{"formula": "AlTi", "sg": "P4/mmm", "case": "L1₀, uniaxial strain perpendicular to (100), in-plane lattice clamped", "xc": "r²SCAN", "remark": "run without spin, though a magnetic state lies lower at the highest stress", "volume change at 18% tensile strain [%]": 18.0}
{"formula": "InP", "sg": "F4̄3m", "case": "ordered alloy with Ge substituting for 1 of 8 In atoms, neutral In₇GeP₈ supercell, space group F4̄3m, (111)[112̄] shear, all other stress components relaxed", "xc": "r²SCAN", "volume strain ε_V under 42% applied shear strain [%]": -7.9}
{"formula": "GaSb", "sg": "F4̄3m", "case": "stretched equally in all directions within (100), thickness unconstrained", "xc": "r²SCAN", "ΔV/V_0 at 12% biaxial strain [%]": 10.6, "ΔV/V_0 at 14% biaxial strain [%]": 10.6, "ΔV/V_0 at 16% biaxial strain [%]": 9.4, "ΔV/V_0 at 18% biaxial strain [%]": 7.2, "ΔV/V_0 at 20% biaxial strain [%]": -0.3}
{"formula": "Co", "sg": "P6₃/mmc", "case": "under uniaxial tension along [101̄1], all other stress components relaxed", "xc": "PBEsol", "volume change at 8.8% tensile strain [%]": 0.6, "volume change at 10% tensile strain [%]": -0.1}